First-principles data

Formula	Case	Method	Remark	E$_c$ (intrinsic, max. path slope, forward) [MV/cm]	Intrinsic coercive field for backward switching, from the steepest slope of the energy path [MV/cm]
w-AlN:Sc with Sc at 41.7% of cation sites, filling adjacent (0001) cation layers successively	zero stress, Al$_{28}$Sc$_{20}$N$_{48}$ supercell, homogeneous polarization switching via the layered hexagonal phase	PBEsol	the same calculation in r2SCAN+rVV10 missed its lab check; real films switch at far lower fields	8.6	8.6
polar Pca2₁ phase of HfO$_2$ with 12.5 cat.% Y and F on 6.25% of anion sites	zero external stress, one special quasi-random Hf$_{28}$Y$_4$O$_{60}$F$_4$ cell, domain-wall-free switching with interchange of the spacer and polar layers	PBEsol	the same calculation in r2SCAN+rVV10 missed its lab check; another path to the same state is lower; real films switch at far lower fields	19.1	8.7
vacancy-compensated Cd-doped Pca2₁ HfO$_2$, Cd on 3.12% of cation sites and vacancies on 1.56% of O sites	zero external stress, one special quasi-random Hf$_{31}$CdO$_{63}$ cell, domain-wall-free switching with interchange of the spacer and polar layers	r2SCAN+rVV10	this method missed its lab check; another path to the same state is lower; real films switch at far lower fields	18.2	16.6
polar orthorhombic (Pca21) HfO2 with uncompensated vacancies on 6.25% of the O sites	stress-free, Hf32O60 cell, uniform polarization reversal with oxygen crossing the cation planes, through Pbcm	r2SCAN+rVV10	this method missed its lab check; real films switch at far lower fields	13.5	13.4
polar orthorhombic ZrO$_2$ (space group 29) with a cation-site Si fraction of 6.25%	zero external stress, one special quasi-random Zr$_{30}$Si$_2$O$_{64}$ cell, domain-wall-free switching with interchange of the spacer and polar layers	r2SCAN+rVV10	this method missed its lab check; the path passes a structure below both polar states; real films switch at far lower fields	23.9	7.5
vacancy-compensated Mn-doped Pca2₁ Hf$_{0.5}$Zr$_{0.5}$O$_2$, Mn on 6.25% of cation sites and vacancies on 3.12% of O sites	zero external stress, single Hf$_{15}$Zr$_{15}$Mn$_2$O$_{62}$ SQS cell, concerted ferroelectric switching by O migration across the cation layers via Pbcm	r2SCAN	the same calculation in r2SCAN+rVV10 missed its lab check; real films switch at far lower fields	16.8	17.0
wurtzite AlN doped with 8.33% Gd on the cation sites	biaxially strained (-2%) (0001) film, single Al$_{44}$Gd$_4$N$_{48}$ SQS, coherent polarization reversal through the layered hexagonal phase	PBEsol	the same calculation in r2SCAN+rVV10 missed its lab check; real films switch at far lower fields	42.7	42.6
Pca2_1 ZrO$_2$:Ge with 3.12% Ge on the cation sublattice and 1.56% uncompensated O vacancies on the O sublattice	zero external stress, single Zr$_{31}$GeO$_{63}$ SQS cell, concerted ferroelectric switching by O migration across the cation layers via Pbcm	r2SCAN	the same calculation in r2SCAN+rVV10 missed its lab check; real films switch at far lower fields	13.7	13.7
polar orthorhombic (space group No. 29) ZrO$_2$ co-substituted with Gd (6.25% of cation sites) and Ti (3.12% of cation sites) plus compensating O-site vacancies (1.56% of O sites)	zero stress, single Zr$_{29}$Gd$_2$TiO$_{63}$ SQS, homogeneous polarization switching via the tetragonal phase	LDA	the same calculation in r2SCAN+rVV10 missed its lab check; real films switch at far lower fields	8.9	8.6
vacancy-compensated Y-doped Pca2₁ ZrO$_2$, Y on 6.25% of cation sites and vacancies on 1.56% of O sites	(001) film, +1% biaxial strain, Zr$_{30}$Y$_2$O$_{63}$ SQS cell, homogeneous polarization switching via Pbcm with O crossing the cation planes	r2SCAN	the same calculation in r2SCAN+rVV10 missed its lab check; real films switch at far lower fields	15.7	15.3
polar orthorhombic (Pca21) HfO2 with Ba on 3.12% of the cation sites and compensating vacancies on 1.56% of the O sites	(111) film at -2% biaxial strain, one quasi-random Hf31BaO63 cell, uniform polarization reversal with the polar and spacer layers swapping roles	PBEsol	the same calculation in r2SCAN+rVV10 missed its lab check; real films switch at far lower fields	14.4	9.2
polar orthorhombic (Pca21) HfO2 with Y on 6.25% of the cation sites, compensating vacancies on 1.56% of the O sites and uncompensated vacancies on 1.56% of the O sites	stress-free, one quasi-random Hf30Y2O62 cell, uniform polarization reversal with the polar and spacer layers swapping roles	r2SCAN	the same calculation in r2SCAN+rVV10 missed its lab check; real films switch at far lower fields	14.8	9.6
Zn and Ti co-doped wurtzite AlN (12.5% and 12.5% of cation sites, respectively)	cell relaxed to zero stress, single Al$_{36}$Zn$_6$Ti$_6$N$_{48}$ SQS, all units switched together via the layered hexagonal phase	LDA	the same calculation in r2SCAN+rVV10 missed its lab check; real films switch at far lower fields	17.8	18.1
polar orthorhombic HfO$_2$ (space group 29) with a cation-site Ce fraction of 6.25%	film orientation (001), biaxial strain -1%, one Hf$_{30}$Ce$_2$O$_{64}$ SQS, switching path: uniform, polar ↔ spacer layer swap	r2SCAN	the same calculation in r2SCAN+rVV10 missed its lab check; real films switch at far lower fields	17.3	17.3
polar orthorhombic ZrO$_2$ (space group Pca2_1) with 6.25% of the cations replaced by Y and 6.25% by Ta	film orientation (001), biaxial strain 0%, one Zr$_{28}$Y$_2$Ta$_2$O$_{64}$ SQS, switching path: uniform, polar ↔ spacer layer swap	PBEsol	the same calculation in r2SCAN+rVV10 missed its lab check; real films switch at far lower fields	9.1	9.4
polar orthorhombic HfO$_2$ (space group 29) with a cation-site Si fraction of 6.25%	(111)-oriented film at -2% epitaxial strain, biaxial, one Hf$_{30}$Si$_2$O$_{64}$ special quasirandom structure, uniform switching through the t-phase	r2SCAN+rVV10	this method missed its lab check; the path passes a structure below both polar states; the tetragonal structure is distorted; real films switch at far lower fields	14.4	14.5